Simulation summary

According to r2SCAN, AlCu₃Ge₄Sr₂ [P4̄m2] has a ħω_p of 4.5 eV, a v_F,rms of 0.72 ×10⁶ m/s, a N(E_F) for both spins of 0.29 per eV per atom, a dimensionless electron–phonon coupling (EPC) strength λ of 0.35, a λ_tr of 0.35 and a phonon energy at which the cumulative transport electron-phonon coupling reaches half its total of 14 meV.